Crystal & Space group & Method & Result \\
\hline
K2ZrI2Cl4 & I4/mmm & r2SCAN+rVV10 & energy above the convex hull 34 meV per atom; cohesion energy 3.74 eV atom⁻¹; theoretical density 3.23 g/cm3; ΔH_f (incl. SOC) -1.960 eV atom⁻¹ \\
Pd2CuGe4 & R-3m & DFT (r2SCAN) & Pd 4d partial density of states at the Fermi level per eV per Pd atom 0.21; Cu 3d partial density of states at the Fermi level per eV per Cu atom 0.14; Ge 4s partial density of states at the Fermi level per eV per Ge atom 0.081; Ge 4p partial density of states at the Fermi level per eV per Ge atom 0.33 \\
FrFe2Se3 & Cmcm & r2SCAN+rVV10 & absolute local spin moment on Fe including SOC 3.20 μB \\
SrHg2CdF8 & I-4m2 & DFT (r2SCAN) & Hg 5d orbital occupancy per atom 9.9; mercury 5d band centre (filled states only, valence band top at zero) -3.28 eV; Cd 4d orbital occupancy per atom 10; cadmium 4d band centre (filled states only, valence band top at zero) -5.04 eV; F 2p orbital occupancy per atom 5.7; fluorine 2p band centre (filled states only, valence band top at zero) -1.88 eV \\
Ga2Al & Cmmm & DFT (r2SCAN) & avg. Bader vol. (Ga) 18.4 Å^3; avg. Bader vol. (Al) 14.0 Å^3 \\
Sr4P2Te & Fd-3m & r2SCAN+rVV10 & V_zz(Sr) -1.84 ×10²¹ V/m²; asymmetry parameter η of the Sr EFG tensor 0.00; Sr quadrupolar coupling magnitude 13.6 MHz; highest Sr NQR frequency 2.26 MHz; V_zz(P) -1.49 ×10²¹ V/m²; asymmetry parameter η of the P EFG tensor 0.00 \\
AgCuZrSe3 & P21/m & DFT (r2SCAN) & elastic modulus c46 7.2 GPa \\
CoNi14As & Amm2 & DFT (r2SCAN) & Co local moment 1.76 μB \\